We ran MACE-MPA-0 (machine-learned potential) on B incorporated on the C sublattice in 2H-SiC (biaxial ε_∥ = +1.5% on (0001), doping level 1/18) and found that its substitutional energy is 1.6 eV.